Ta3Mo5 (space group R3m), neutral Ta-on-Mo antisite (site 1 of 5), 32-atom cell by r²SCAN -> DOS within ~0.4 eV of E<sub>F</sub> 0.584 states/eV per atom